Calculated properties

When pyrochlore Pb₄Ru₄O₁₃ is calculated with r2SCAN meta-GGA, the magnetization M is 0.0 Bohr magnetons per atom.